| Formula | Space group | System | Functional | Remark | Result |
|---|---|---|---|---|---|
| FeBr2 | C2/m | - | rVV10 | not the ground state | ⟨d_NN⟩ (Fe site, 6-fold coordination) 2.640 Å |
| CdI3 | C2 | +2.4% (100) biaxial strain | HSE06 hybrid DFT | - | calculated minimum direct band gap 2.899 eV; median optical transition energy E_med 6.307 eV |